Simulation summary

[ωB97M(2)//PBE0-D3(BJ)] gas-phase reaction GaMe2(NH2) → GaMe(NH2) + Me (remark: not checked against measurements): bond dissociation enthalpy at 298 K = 325.9 kJ/mol
[r2SCAN+rVV10] one H2O molecule on free-standing pristine hexagonal bilayer SiO2, at the transition state for passing through: centre-of-mass distance to the sheet's mid-plane = 2.19 angstrom, angle between the line from the molecule's O to the mean of its H and the normal that points away from the sheet = 0 degrees, charge carried by the molecule according to Bader partitioning = -0.01 e, minimum molecule–sheet distance d(H_mol–O_sheet) = 1.95 angstrom, minimum molecule–sheet distance d(H_mol–Si_sheet) = 2.65 angstrom, longest O-H bond length in the molecule = 0.965 Å
[r2SCAN meta-GGA] W in Pm3̄n, H at an interstitial site, at 1 bar H₂, assuming no compound formation: common logarithm of the equilibrium H-to-host atom ratio in solid solution at 100 °C = -11.0, common logarithm of the equilibrium H-to-host atom ratio in solid solution at 400 °C = -7.5, common logarithm of the equilibrium H-to-host atom ratio in solid solution at 800 °C = -5.9
[ωB97M-V//ωB97X-D3(BJ)] CoHF⁺ + H + 2e⁻ channel in electron ionization of gaseous CoH₂F (remark: not checked against measurements; a ground state's spin is unsure; a species has a lower, rearranged form; spin-contaminated): thermochemical threshold at 0 K = 11.21 eV
[LAK + Landauer transport] Ag at the Σ9 (221)[1-10] symmetric tilt grain boundary in fcc Cu, substituting for Cu, 2.61 solute atoms per nm² (remark: the same calculation in r2SCAN missed its lab check on pure metals' clean boundaries): additional specific resistance due to the solute = 0.013 fΩ m², specific resistance = 0.267 fΩ m², mean electron reflection probability = 23.3 %, area-normalised Landauer conductance, G/A = 0.8731 ×10¹⁵ S/m²
[HSE06 on r2SCAN geometries] amorphous InGaZnO_x (In/Ga/Zn molar ratio 1/1/4), O atom (neighbours Zn at 1.95 Å (which has 3 O), Zn at 1.95 Å (4 O), In at 2.17 Å (5 O), In at 2.29 Å (5 O); 3.07 Å from the defect) at an O vacancy holding one H (charge +1; as H on metal; the missing O was bonded to 4 Zn; nearest metals Zn at 1.9 Å, Zn at 2.1 Å, Zn at 2.4 Å, Zn at 2.8 Å and Zn at 2.9 Å) (remark: such values missed their lab check; a learned potential made the glass; the sign means little, as η is near 1): ¹⁷O quadrupole coupling constant (C_Q) = -1.09 MHz, asymmetry parameter of the nuclear quadrupole interaction = 0.95
[vdW-DF2] GeH₄/(2×2)-O/Ru(0001) with a quarter monolayer of hcp-site O, coverage 0.99 per nm², reacted: split into GeH3 (on Ru) and H (on Ru), 1 Ge-H bond opened: shortest Ge(adsorbate)-Ru(surface) bond length = 2.57 angstrom
[HSE06 hybrid DFT] HfO₂, tetragonal, S.G. P42/nmc, cation sites 6.25% Sc and 6.25% Nb, unstressed, disorder represented by a single Hf₂₈Sc₂Nb₂O₆₄ quasirandom cell (remark: the same calculation in r2SCAN+rVV10 missed its lab check; the tetragonal cell is distorted, and is tetragonal only on average; the cell is held, and may deform if free; linear only in small fields; functionals disagree widely): mean static dielectric constant at fixed strain = 29.6, smallest principal static relative permittivity, strain-clamped = 17.5, intermediate principal low-frequency dielectric constant at constant strain, ionic plus electronic = 22.7, largest principal static dielectric constant at fixed strain = 48.6